r2SCAN+rVV10 run on amorphous HfO2 with 6.7 OH per nm², reaction O-H* + Si3H8 → O-SiH(SiH3)2* + H2, 1.19 nm² cell (remark: one patch of a glass that a learned potential made) finished: length of the new Si-O bond in the product = 1.63 Å